Computed values

Q: What does r2SCAN give for YZn2Ge2 [Cmcm]?
A: The mean Bader effective charge Q_B of Y is 1.62 e, the mean Bader effective charge Q_B of Zn is 0.00 e and the mean Bader effective charge Q_B of Ge is -0.81 e.

Task: estimate the r2SCAN result for Ca2Pt2Zn3 [C2/m].
Answer: mean Bader effective charge Q_B of Ca 1.39 e, mean Bader effective charge Q_B of Pt -1.47 e and mean Bader effective charge Q_B of Zn 0.06 e

Task: estimate the r2SCAN result for LaCu2Al2 [I4/mmm].
Answer: mean Bader effective charge Q_B of La 1.49 e, mean Bader effective charge Q_B of Cu -1.38 e and mean Bader effective charge Q_B of Al 0.64 e

Q: What does r2SCAN give for HfZrFeNi [F-43m]?
A: The mean Bader effective charge Q_B of Hf is 1.29 e, the mean Bader effective charge Q_B of Zr is 1.35 e, the mean Bader effective charge Q_B of Fe is -1.28 e and the mean Bader effective charge Q_B of Ni is -1.36 e.